Relaxed structures from a DFT study of these cases:
- an O vacancy with added NH near the interface of amorphous Al2O3 on monolayer MoS2
- an O vacancy near the interface of amorphous Al2O3 on monolayer MoS2

They can include metastable forms and reference structures, such as a clean host or a free molecule. Learned potentials proposed many of the starting structures, and made any amorphous part.

A periodic cell (Al60H9Mo16NO93S32, charge +2), relaxed in r2SCAN+rVV10:
211
Lattice="12.6898 0 0 0 10.9897 0 0 0 19.6064" pbc="T T T"
S 6.761 1.549 1.503
S 9.935 1.546 1.513
S 3.593 1.55 1.505
S 2 4.289 1.53
S 5.174 4.292 1.5
S 8.347 4.29 1.498
S 11.529 4.289 1.498
S 0.425 7.04 1.474
S 3.604 7.036 1.487
S 6.761 7.042 1.496
S 9.927 7.05 1.487
S 2.023 9.791 1.507
S 5.181 9.792 1.502
S 8.346 9.796 1.498
S 11.498 9.799 1.507
S 0.395 1.556 1.585
Mo 2.016 6.129 3.041
Mo 8.344 6.124 3.044
Mo 11.52 6.133 3.031
Mo 0.408 8.874 3.03
Mo 2.013 0.633 3.066
Mo 5.176 0.634 3.059
Mo 8.342 0.632 3.06
Mo 11.509 0.622 3.085
Mo 0.413 3.399 3.101
Mo 3.594 3.38 3.068
Mo 6.76 3.381 3.058
Mo 9.936 3.387 3.059
Mo 5.179 6.122 3.052
Mo 3.604 8.86 3.051
Mo 6.766 8.875 3.052
Mo 9.928 8.879 3.055
S 0.42 1.547 4.634
S 3.599 1.544 4.612
S 6.759 1.551 4.617
S 9.925 1.555 4.613
S 2.019 4.319 4.623
S 5.182 4.296 4.618
S 8.345 4.301 4.61
S 11.507 4.326 4.596
S 0.431 7.048 4.571
S 3.599 7.035 4.609
S 6.764 7.042 4.606
S 9.929 7.046 4.585
S 2 9.761 4.569
S 5.18 9.788 4.61
S 8.346 9.79 4.614
S 11.521 9.769 4.614
H 11.657 6.769 6.559
H 1.89 10.601 6.59
H 8.197 7.196 6.824
H 9.091 2.236 7.166
H 3.244 2.342 7.293
O 2.265 2.646 7.317
O 11.415 3.514 7.277
O 2.297 10.916 7.408
N 11.611 6.644 7.567
O 8.431 7.026 7.747
O 10.506 9.25 7.694
O 12.362 0.659 7.807
O 4.723 2.056 7.756
O 0.764 8.943 7.849
O 9.472 1.726 7.887
O 6.649 4.585 8.006
O 3.854 4.8 8.098
Al 12.012 4.905 8.093
O 1.088 5.358 8.062
Al 1.36 1.326 8.185
Al 11.302 2.065 8.2
Al 10.161 7.633 8.215
Al 12.014 9.911 8.221
Al 0.786 7.177 8.295
O 2.722 7.597 8.307
Al 5.253 3.626 8.396
O 4.533 9.908 8.444
Al 2.199 4.058 8.457
Al 2.542 9.406 8.468
Al 7.097 6.108 8.631
O 5.59 7.153 8.595
Al 5.155 0.63 8.693
Al 3.937 6.426 8.77
O 6.823 1.093 9.116
O 0.492 2.773 9.15
Al 8.532 1.437 9.395
Al 5.517 8.742 9.39
O 2.347 1.107 9.644
O 11.551 4.878 9.825
O 10.087 7.274 9.909
O 10.895 1.964 9.959
O 0.221 7.344 9.99
O 12.025 9.944 10.012
O 2.616 3.748 10.149
O 9.357 0.074 10.164
O 5.243 3.405 10.19
O 2.16 9.675 10.239
O 7.588 6.218 10.33
O 6.882 9.367 10.261
O 4.849 0.578 10.499
O 3.677 6.166 10.525
Al 1.575 2.382 10.629
O 8.004 2.594 10.648
Al 11.724 3.354 10.7
Al 11.186 0.316 10.819
Al 11.514 6.449 10.757
Al 6.191 1.938 10.873
O 4.644 8.575 10.913
Al 0.585 8.863 10.915
Al 3.128 0.171 10.96
Al 3.975 4.46 11.114
Al 8.229 10.134 11.099
Al 8.916 7.187 11.337
O 0.164 0.929 11.377
Al 3.421 7.552 11.653
O 0.461 3.251 11.813
Al 6.82 5.64 11.801
Al 5.627 9.959 11.77
O 9.162 8.873 11.87
O 7.045 0.199 12.01
O 10.523 3.588 12.04
O 2.588 1.679 12.132
Al 8.813 3.154 12.081
O 10.227 6.271 12.108
O 1.759 7.944 12.137
O 12.556 5.717 12.24
O 5.302 4.981 12.29
O 12.049 8.44 12.311
O 3.915 10.377 12.433
O 10.636 10.865 12.505
O 5.855 2.303 12.637
O 2.855 4.392 12.638
O 7.689 4.348 12.707
O 7.72 6.83 12.761
Al 0.762 1.542 12.924
Al 0.985 4.442 13.09
Al 10.925 4.987 13.112
Al 0.456 7.184 13.133
Al 10.559 9.145 13.052
O 8.809 1.833 13.22
O 6.199 9.035 13.215
O 4.003 7.133 13.337
Al 7.071 1.266 13.634
Al 3.2 2.72 13.612
Al 10.307 1.078 13.722
Al 6.071 3.841 13.7
O 1.408 0.036 13.801
Al 3.147 10.829 13.89
Al 3.365 5.603 14.035
O 11.998 1.563 14.082
O 1.464 2.869 14.126
Al 8.086 5.764 14.131
O 1.541 5.892 14.146
Al 4.903 8.392 14.196
O 12.167 4.366 14.305
O 9.625 4.855 14.333
O 4.322 3.904 14.489
O 9.453 8.673 14.49
O 3.732 1.31 14.666
O 12.082 7.166 14.663
O 6.86 2.637 14.84
O 6.534 5.277 14.833
Al 7.492 9.145 14.779
O 6.953 10.912 14.818
O 3.641 9.493 14.949
O 11.706 9.762 14.893
Al 0.239 10.976 15.103
O 9.775 0.45 15.23
Al 12.582 2.854 15.386
O 6.024 8.249 15.527
Al 0.052 5.664 15.665
O 8.442 6.61 15.747
O 3.623 5.875 15.843
Al 10.116 7.149 15.782
Al 12.533 8.393 15.983
Al 10.031 9.819 16.037
Al 9.909 4.373 16.05
O 10.798 2.842 16.228
O 0.493 1.315 16.263
Al 4.433 4.348 16.252
O 1.118 9.669 16.259
Al 4.079 1.458 16.416
O 11.008 5.699 16.418
O 0.674 4.136 16.476
Al 2.866 9.539 16.529
O 8.245 9.649 16.457
Al 7.024 2.781 16.608
Al 7.093 5.54 16.622
O 0.964 7.031 16.618
Al 7.063 0.045 16.666
Al 9.847 1.425 16.691
O 3.359 3.037 16.835
O 8.338 4.16 16.8
O 10.899 8.377 16.782
O 5.733 1.338 16.9
O 5.909 4.116 17.082
Al 2.626 6.631 17.139
O 3.016 0.216 17.214
O 8.16 1.464 17.163
Al 5.563 8.104 17.218
O 3.631 8.16 17.354
O 10.579 0.03 17.495
Al 1.964 3.84 17.618
Al 1.356 0.785 17.677
O 6.33 6.684 17.722
O 5.947 9.817 17.716
H 11.333 10.912 18.098
O 2.576 5.313 18.253
H 5.359 10.295 18.311
O 1.514 2.368 18.561
H 0.442 9.875 18.741
O 0.405 10.833 18.78
H 0.938 2.398 19.341

A periodic cell (Al60H9Mo16NO93S32, charge +1, net moment 1 μB), relaxed in r2SCAN+rVV10:
211
Lattice="12.6898 0 0 0 10.9897 0 0 0 19.6064" pbc="T T T"
S 4.504 1.016 1.496
S 7.68 1.023 1.494
S 10.856 1.028 1.509
S 2.933 3.787 1.491
S 6.097 3.771 1.479
S 9.27 3.773 1.495
S 12.438 3.789 1.514
S 1.335 6.544 1.511
S 4.505 6.526 1.483
S 7.682 6.519 1.481
S 10.855 6.534 1.5
S 2.918 9.269 1.517
S 6.088 9.267 1.493
S 9.272 9.273 1.49
S 12.439 9.258 1.544
S 1.349 1.01 1.551
Mo 4.516 2.859 3.045
Mo 7.676 2.86 3.049
Mo 6.09 5.602 3.039
Mo 9.272 5.61 3.047
Mo 7.681 8.358 3.037
Mo 2.937 0.106 3.08
Mo 6.094 0.107 3.055
Mo 9.264 0.11 3.056
Mo 12.43 0.112 3.079
Mo 1.355 2.873 3.058
Mo 10.854 2.86 3.062
Mo 2.928 5.617 3.051
Mo 12.443 5.625 3.064
Mo 4.514 8.347 3.06
Mo 1.339 8.355 3.087
Mo 10.839 8.354 3.071
S 1.331 1.046 4.606
S 4.521 1.033 4.619
S 7.676 1.029 4.611
S 10.839 1.034 4.624
S 2.945 3.79 4.599
S 6.091 3.776 4.604
S 9.258 3.782 4.602
S 12.461 3.784 4.601
S 1.342 6.521 4.632
S 4.516 6.516 4.613
S 7.674 6.524 4.585
S 10.846 6.523 4.624
S 2.936 9.261 4.637
S 6.102 9.265 4.611
S 9.248 9.269 4.614
S 12.424 9.27 4.637
H 1.911 10.867 6.542
H 10.302 3.964 6.781
H 8.109 7.111 6.792
H 8.856 1.334 6.988
H 3.06 2.458 7.337
O 11.053 3.696 7.328
O 2.069 2.79 7.351
O 2.097 0.091 7.464
O 8.277 7.128 7.749
O 10.334 9.337 7.69
O 12.118 0.789 7.786
O 9.238 1.719 7.784
O 4.512 2.248 7.765
N 11.443 6.649 7.799
O 0.557 9.073 7.909
O 6.536 4.743 8.031
O 3.781 5.01 8.037
O 0.967 5.475 8.08
Al 1.089 1.485 8.154
Al 11.01 2.123 8.203
Al 9.978 7.745 8.233
Al 2.195 4.274 8.341
Al 11.968 4.896 8.344
Al 0.584 7.301 8.308
O 2.533 7.748 8.312
Al 11.796 10.029 8.252
Al 5.144 3.789 8.4
O 4.352 10.08 8.427
Al 2.307 9.549 8.48
O 5.426 7.334 8.605
Al 4.976 0.801 8.665
Al 6.931 6.277 8.654
Al 3.786 6.62 8.764
O 0.045 2.979 9.039
O 6.634 1.269 9.112
Al 8.378 1.622 9.422
Al 5.301 8.922 9.394
O 1.91 1.308 9.685
O 10.365 2.158 9.857
O 9.872 7.422 9.946
O 2.418 3.951 10.049
O 11.307 4.91 9.978
O 12.678 7.454 10.011
O 11.806 10.137 10.049
O 9.072 0.17 10.198
O 5.047 3.612 10.191
O 1.923 9.856 10.238
O 6.632 9.527 10.307
O 4.553 0.827 10.432
O 7.36 6.396 10.365
O 3.473 6.336 10.505
Al 1.326 2.702 10.584
O 7.752 2.747 10.679
Al 10.81 0.413 10.833
Al 11.434 3.279 10.812
Al 11.266 6.536 10.793
Al 2.851 0.392 10.921
Al 5.945 2.108 10.876
O 4.386 8.751 10.899
Al 0.332 9.005 10.915
Al 3.763 4.636 11.104
Al 7.954 10.276 11.174
O 12.214 1.439 11.357
Al 8.684 7.344 11.375
Al 3.174 7.717 11.639
O 0.277 3.552 11.782
Al 6.576 5.814 11.827
Al 5.354 10.105 11.793
O 8.919 9.021 11.926
O 6.74 0.37 12.021
O 2.259 1.88 12.081
Al 8.53 3.306 12.126
O 10.266 3.649 12.145
O 9.95 6.365 12.118
O 1.514 8.109 12.126
O 5.048 5.168 12.311
O 12.288 5.925 12.291
O 11.809 8.634 12.341
O 3.652 10.607 12.393
O 10.329 0.028 12.545
O 5.558 2.478 12.639
O 2.617 4.568 12.608
O 7.416 4.508 12.732
O 7.471 6.993 12.796
Al 0.427 1.802 12.872
Al 0.735 4.668 13.101
Al 10.654 5.121 13.145
Al 10.327 9.318 13.143
O 8.491 1.974 13.244
Al 0.208 7.377 13.159
O 5.924 9.195 13.226
O 3.749 7.31 13.324
Al 2.91 2.901 13.595
O 1.078 0.234 13.673
Al 10.013 1.262 13.735
Al 6.758 1.433 13.656
Al 5.788 4.014 13.716
Al 2.828 0.012 13.84
Al 3.128 5.777 14.027
O 11.703 1.762 14.088
O 1.18 3.067 14.11
O 1.313 6.081 14.143
Al 7.811 5.925 14.166
Al 4.63 8.564 14.206
O 11.903 4.556 14.334
O 9.343 5.005 14.362
O 4.03 4.073 14.499
O 9.167 8.815 14.54
O 3.403 1.475 14.644
O 11.84 7.35 14.68
O 6.647 0.094 14.834
O 6.249 5.445 14.849
Al 7.2 9.321 14.806
O 6.556 2.807 14.852
O 3.359 9.682 14.908
O 11.395 9.942 14.858
Al 12.649 0.156 15.038
O 9.485 0.633 15.245
Al 12.296 3.03 15.397
O 5.735 8.425 15.545
Al 12.442 5.847 15.702
O 3.365 6.063 15.834
O 8.148 6.761 15.79
Al 9.797 7.347 15.833
Al 12.255 8.572 15.992
Al 9.612 4.551 16.086
O 0.864 9.817 16.094
Al 9.725 10.01 16.075
O 0.225 1.473 16.227
O 10.51 3.02 16.258
Al 4.123 4.519 16.275
Al 3.772 1.618 16.397
O 10.708 5.891 16.435
O 0.38 4.312 16.493
Al 2.578 9.713 16.492
O 7.945 9.818 16.478
Al 6.718 2.947 16.619
Al 6.762 0.215 16.677
Al 9.549 1.6 16.713
Al 6.785 5.705 16.65
O 0.677 7.198 16.652
O 3.051 3.19 16.825
O 8.036 4.323 16.824
O 10.626 8.571 16.794
O 5.422 1.506 16.894
O 5.603 4.28 17.093
Al 2.351 6.805 17.131
O 2.703 0.383 17.205
O 7.854 1.635 17.169
Al 5.271 8.276 17.236
O 3.339 8.342 17.329
O 10.254 0.197 17.52
Al 1.678 4.01 17.622
Al 1.051 0.975 17.677
O 6.019 6.849 17.74
O 5.635 9.997 17.721
H 11.068 0.054 18.048
O 2.34 5.468 18.222
H 5.061 10.475 18.33
O 1.183 2.555 18.561
O 12.686 10.952 18.569
H 0.18 10.254 19.201
H 0.578 2.67 19.309

A periodic cell (Al60H9Mo16NO93S32, charge +1, net moment 1 μB), relaxed in HSE06+D3(BJ):
211
Lattice="12.6898 0 0 0 10.9897 0 0 0 19.6064" pbc="T T T"
S 3.437 1.693 1.514
S 6.593 1.691 1.495
S 9.772 1.687 1.496
S 1.836 4.44 1.533
S 5.006 4.438 1.505
S 8.177 4.437 1.485
S 11.368 4.439 1.493
S 0.264 7.19 1.498
S 3.433 7.18 1.514
S 6.588 7.183 1.504
S 9.765 7.193 1.489
S 1.863 9.922 1.541
S 5.014 9.926 1.512
S 8.18 9.929 1.495
S 11.345 9.934 1.511
S 0.243 1.705 1.561
Mo 5.018 0.773 3.045
Mo 8.18 0.773 3.029
Mo 6.598 3.522 3.037
Mo 9.768 3.531 3.024
Mo 8.181 6.265 3.025
Mo 11.357 6.275 3.021
Mo 0.241 9.015 3.046
Mo 6.604 9.015 3.044
Mo 9.767 9.023 3.039
Mo 1.851 0.783 3.053
Mo 11.351 0.77 3.051
Mo 0.251 3.538 3.072
Mo 3.43 3.522 3.056
Mo 1.844 6.274 3.051
Mo 5.014 6.262 3.052
Mo 3.444 9.002 3.06
S 0.254 1.693 4.593
S 3.442 1.686 4.581
S 6.604 1.692 4.577
S 9.76 1.702 4.559
S 1.845 4.449 4.598
S 5.021 4.43 4.588
S 8.187 4.438 4.569
S 11.337 4.457 4.557
S 0.246 7.185 4.578
S 3.432 7.174 4.598
S 6.609 7.18 4.58
S 9.762 7.188 4.555
S 1.836 9.924 4.563
S 5.026 9.933 4.589
S 8.185 9.938 4.579
S 11.349 9.932 4.584
H 11.24 6.055 6.497
H 2.026 10.655 6.606
H 8.226 7.189 6.844
H 8.909 1.528 6.942
H 3.269 2.332 7.312
O 11.507 3.345 7.261
O 2.311 2.656 7.36
N 11.236 6.107 7.516
O 2.301 10.931 7.49
O 10.755 8.99 7.678
O 9.386 1.465 7.769
O 4.78 2.067 7.795
O 8.444 7.036 7.77
O 12.384 0.585 7.857
O 0.905 8.817 7.919
Al 11.137 1.875 8.024
O 6.711 4.596 8.051
O 3.962 4.835 8.075
O 1.132 5.395 8.085
Al 1.341 1.363 8.232
Al 10.162 7.506 8.25
Al 12.184 4.558 8.274
Al 12.142 9.797 8.275
Al 5.342 3.616 8.425
Al 2.338 4.106 8.422
O 2.922 7.606 8.447
Al 1.17 7.149 8.497
Al 2.656 9.452 8.527
O 4.588 9.927 8.458
O 5.712 7.181 8.627
Al 5.232 0.65 8.712
Al 7.174 6.097 8.678
Al 4.131 6.406 8.831
O 6.892 1.09 9.154
O 0.572 2.879 9.174
Al 8.635 1.404 9.428
Al 5.568 8.764 9.411
O 2.299 1.146 9.705
O 10.739 1.911 9.77
O 11.619 4.687 9.938
O 10.166 7.156 9.935
O 0.248 7.265 9.985
O 2.761 3.843 10.108
O 12.102 9.917 10.057
O 5.344 3.417 10.219
O 9.367 10.962 10.184
O 6.916 9.363 10.292
O 2.19 9.696 10.267
O 7.654 6.198 10.372
O 4.874 0.605 10.492
Al 1.734 2.547 10.628
O 3.829 6.16 10.563
O 8.079 2.556 10.67
Al 11.821 3.032 10.739
Al 11.124 0.241 10.789
Al 11.57 6.277 10.773
Al 6.27 1.926 10.884
O 4.668 8.598 10.909
Al 0.614 8.816 10.941
Al 3.158 0.205 10.965
Al 4.105 4.458 11.152
Al 8.26 10.069 11.168
O 12.529 1.233 11.352
Al 9.006 7.118 11.383
Al 3.492 7.546 11.666
O 0.614 3.325 11.82
Al 6.907 5.609 11.844
Al 5.657 9.961 11.782
O 9.238 8.806 11.886
O 7.078 0.178 12.022
O 2.607 1.698 12.107
Al 8.88 3.103 12.106
O 10.618 3.418 12.086
O 10.278 6.132 12.104
O 1.81 7.887 12.096
O 5.385 4.976 12.344
O 12.615 5.703 12.263
O 12.122 8.425 12.342
O 3.951 10.406 12.42
O 10.639 10.817 12.508
O 5.908 2.284 12.64
O 2.95 4.372 12.64
O 7.76 4.301 12.712
O 7.813 6.782 12.797
Al 0.74 1.622 12.86
Al 1.064 4.46 13.114
Al 10.994 4.872 13.107
Al 0.513 7.155 13.14
Al 10.64 9.127 13.111
O 8.835 1.78 13.228
O 6.243 9.015 13.192
O 4.06 7.134 13.336
Al 7.108 1.241 13.642
Al 3.231 2.71 13.628
O 1.4 0.053 13.663
Al 10.35 1.058 13.706
Al 6.128 3.805 13.721
Al 3.14 10.826 13.858
Al 3.456 5.585 14.026
O 12.03 1.56 14.076
O 1.506 2.868 14.127
Al 8.169 5.693 14.145
O 1.629 5.891 14.128
Al 4.954 8.403 14.181
O 12.238 4.351 14.318
O 9.69 4.758 14.329
O 4.373 3.869 14.504
O 9.493 8.629 14.501
O 3.731 1.286 14.656
O 12.148 7.141 14.662
O 6.902 2.601 14.841
O 6.607 5.232 14.83
Al 7.532 9.135 14.776
O 11.731 9.74 14.828
O 6.983 10.89 14.811
O 3.683 9.499 14.902
Al 0.277 10.956 15.017
O 9.825 0.43 15.216
Al 12.626 2.829 15.389
O 6.069 8.243 15.506
Al 0.084 5.644 15.684
O 8.52 6.533 15.748
O 3.694 5.856 15.817
Al 10.161 7.135 15.783
Al 12.586 8.375 15.959
Al 10.057 9.802 16.034
Al 9.949 4.344 16.061
O 1.187 9.627 16.084
O 0.545 1.273 16.21
O 10.844 2.815 16.243
Al 4.459 4.321 16.273
Al 4.112 1.422 16.404
O 11.048 5.678 16.41
O 8.282 9.62 16.44
O 0.713 4.112 16.48
Al 2.902 9.517 16.479
Al 7.059 2.739 16.602
Al 7.134 5.489 16.615
O 1.009 7.004 16.613
Al 7.1 0.012 16.651
Al 9.886 1.392 16.684
O 3.392 2.996 16.825
O 8.377 4.112 16.801
O 10.958 8.367 16.753
O 5.764 1.298 16.881
O 8.195 1.426 17.145
O 5.947 4.072 17.07
Al 2.679 6.608 17.101
O 3.033 0.182 17.186
Al 5.61 8.069 17.192
O 3.67 8.14 17.296
O 10.602 10.978 17.477
Al 1.386 0.778 17.645
Al 2.007 3.812 17.614
O 6.356 6.641 17.675
O 5.99 9.771 17.703
H 11.388 10.831 18.034
O 2.671 5.277 18.189
H 5.474 10.205 18.386
O 1.54 2.345 18.54
O 0.352 10.781 18.594
H 0.645 10.106 19.202
H 0.968 2.358 19.323

A periodic cell (Al60H9Mo16NO93S32), relaxed in HSE06+D3(BJ):
211
Lattice="12.6898 0 0 0 10.9897 0 0 0 19.6064" pbc="T T T"
S 3.576 1.726 1.535
S 6.74 1.723 1.53
S 9.912 1.722 1.537
S 5.152 4.465 1.532
S 8.325 4.466 1.525
S 11.509 4.465 1.528
S 0.405 7.216 1.508
S 3.582 7.208 1.525
S 6.738 7.214 1.532
S 9.905 7.225 1.52
S 2.006 9.961 1.541
S 5.161 9.962 1.533
S 8.324 9.965 1.529
S 11.473 9.969 1.54
S 0.375 1.739 1.599
S 1.976 4.46 1.555
Mo 11.502 6.307 3.045
Mo 0.386 9.049 3.048
Mo 1.992 0.812 3.072
Mo 5.157 0.806 3.071
Mo 8.322 0.805 3.068
Mo 11.489 0.8 3.088
Mo 0.392 3.572 3.106
Mo 3.571 3.552 3.08
Mo 6.741 3.553 3.071
Mo 9.915 3.563 3.067
Mo 1.992 6.302 3.06
Mo 5.157 6.293 3.073
Mo 8.326 6.296 3.06
Mo 3.584 9.034 3.07
Mo 6.747 9.048 3.071
Mo 9.907 9.052 3.074
S 0.397 1.721 4.624
S 3.577 1.716 4.606
S 6.74 1.723 4.611
S 9.903 1.732 4.604
S 1.991 4.487 4.623
S 5.158 4.464 4.615
S 8.328 4.47 4.607
S 11.487 4.503 4.599
S 0.404 7.223 4.577
S 3.572 7.207 4.61
S 6.746 7.213 4.606
S 9.913 7.216 4.589
S 1.975 9.947 4.566
S 5.16 9.963 4.61
S 8.326 9.967 4.614
S 11.501 9.953 4.611
H 11.687 6.677 6.575
H 1.969 10.621 6.603
H 8.242 7.126 6.816
H 9.046 1.948 7.068
H 3.229 2.312 7.337
O 11.448 3.453 7.309
O 2.265 2.615 7.379
O 2.29 10.89 7.471
N 11.64 6.576 7.584
O 8.454 6.978 7.744
O 10.532 9.188 7.694
O 12.368 0.624 7.847
O 4.741 2.035 7.798
O 9.456 1.632 7.874
O 0.769 8.896 7.885
O 6.645 4.569 8.02
O 3.867 4.776 8.133
Al 12.039 4.839 8.114
O 1.109 5.316 8.101
Al 1.352 1.3 8.247
Al 11.253 1.995 8.165
Al 10.196 7.588 8.207
Al 12.009 9.861 8.243
Al 0.782 7.129 8.31
O 2.733 7.566 8.331
Al 5.266 3.602 8.423
O 4.558 9.894 8.448
Al 2.221 4.028 8.504
Al 2.516 9.368 8.49
Al 7.108 6.085 8.626
O 5.601 7.133 8.606
Al 5.169 0.608 8.715
Al 3.951 6.403 8.789
O 6.84 1.068 9.146
O 0.528 2.755 9.231
Al 8.559 1.394 9.413
Al 5.519 8.725 9.388
O 2.369 1.084 9.684
O 11.585 4.813 9.843
O 10.887 1.916 9.924
O 10.11 7.203 9.9
O 0.231 7.296 10.007
O 12.037 9.898 10.026
O 9.372 0.034 10.179
O 5.284 3.387 10.213
O 2.662 3.729 10.183
O 7.6 6.189 10.323
O 6.884 9.349 10.255
O 2.169 9.638 10.257
O 4.871 0.536 10.522
O 3.706 6.15 10.545
O 8.043 2.568 10.642
Al 1.634 2.367 10.671
Al 11.811 3.257 10.668
Al 11.533 6.379 10.745
Al 11.232 0.284 10.818
Al 6.228 1.918 10.869
O 4.652 8.563 10.908
Al 0.583 8.829 10.911
Al 3.14 0.125 10.963
Al 4.016 4.441 11.124
Al 8.237 10.094 11.09
Al 8.946 7.131 11.319
O 0.153 0.94 11.397
Al 3.425 7.55 11.647
Al 5.643 9.954 11.747
O 0.516 3.246 11.843
Al 6.853 5.603 11.794
O 9.174 8.823 11.836
O 7.075 0.177 11.998
O 10.582 3.519 12.018
Al 8.865 3.119 12.065
O 10.251 6.213 12.095
O 1.763 7.915 12.136
O 2.622 1.654 12.162
O 12.576 5.691 12.248
O 5.334 4.965 12.301
O 12.062 8.415 12.321
O 3.923 10.341 12.435
O 10.654 10.825 12.5
O 5.899 2.278 12.627
O 7.729 4.31 12.677
O 2.889 4.376 12.652
O 7.76 6.786 12.742
Al 0.764 1.544 12.921
Al 10.557 9.108 13.008
Al 1.017 4.43 13.097
Al 10.968 4.925 13.079
Al 0.463 7.159 13.125
O 8.848 1.802 13.2
O 6.227 9.026 13.181
O 4.017 7.136 13.326
Al 7.111 1.25 13.612
Al 3.214 2.709 13.625
Al 10.342 1.046 13.705
Al 6.107 3.81 13.686
O 1.423 0.035 13.797
Al 3.158 10.839 13.874
Al 3.399 5.593 14.011
O 12.017 1.549 14.088
O 1.488 2.858 14.14
Al 8.138 5.713 14.094
O 1.567 5.88 14.136
Al 4.923 8.412 14.153
O 12.199 4.346 14.303
O 9.664 4.785 14.296
O 4.36 3.877 14.479
O 9.488 8.654 14.454
O 3.753 1.3 14.664
O 12.101 7.152 14.659
Al 7.505 9.148 14.741
O 6.902 2.614 14.815
O 6.585 5.244 14.799
O 6.971 10.908 14.789
O 3.673 9.506 14.928
O 11.736 9.757 14.925
Al 0.274 10.959 15.106
O 9.798 0.432 15.208
Al 12.608 2.836 15.382
O 6.044 8.249 15.48
Al 0.077 5.646 15.651
O 8.504 6.558 15.696
Al 10.164 7.127 15.734
O 3.658 5.855 15.806
Al 9.936 4.349 16.021
Al 12.556 8.383 15.981
Al 10.055 9.796 16.008
O 10.822 2.819 16.223
Al 4.457 4.331 16.235
O 1.164 9.638 16.221
O 0.525 1.303 16.256
Al 4.109 1.44 16.408
O 11.034 5.671 16.387
O 8.268 9.625 16.408
O 0.699 4.121 16.468
Al 2.901 9.531 16.504
Al 7.094 0.023 16.625
Al 7.052 2.754 16.575
Al 7.129 5.508 16.575
O 0.988 7.01 16.598
Al 9.872 1.396 16.67
O 3.39 3.019 16.816
O 8.367 4.131 16.77
O 10.913 8.345 16.759
O 5.763 1.315 16.873
O 5.94 4.088 17.041
O 8.184 1.44 17.131
Al 2.656 6.616 17.095
O 3.035 0.204 17.201
Al 5.599 8.076 17.168
O 3.661 8.139 17.303
O 10.589 0.002 17.475
Al 1.997 3.828 17.6
O 6.355 6.652 17.649
Al 1.385 0.789 17.673
O 5.979 9.78 17.679
H 11.365 10.879 18.048
O 2.631 5.298 18.195
H 5.486 10.208 18.381
O 1.555 2.368 18.546
O 0.366 10.861 18.713
H 0.558 9.971 18.995
H 1.029 2.377 19.361
